Simulation summary

DFT (r2SCAN) predicts that tetragonal InAu2MgSr (I-4m2) has an ε_1 at 633 nm of -17 and an Im(ε) at 633 nm of 9.5.